Calculated properties

compound & case & functional & remark & TS O···H distance (bond cleavage) [angstrom] & ν$_{imag}$ of the transition state (magnitude, slab frozen) [1/cm] & net QTAIM charge on the adsorbate in the transition state [e] & zero-point energy correction to the forward activation energy [eV] \\
\hline
HCOOH* → HCOO* + H* on Ir(111) precovered with 7.8 Cl/nm² & supercell area of 1.03 nm² & rev-vdW-DF2 & the search may have missed a lower arrangement of the layer & 1.67 & 194 & -0.37 & -0.17 \\